Calculated properties

[r2SCAN+rVV10] Si₂Te (space group Cmcm), under 4 GPa pressure: volume = 24 Å³ per atom
[PBEsol] SrScAgSe₃ (space group Cmcm): volume = 23 Å³ per atom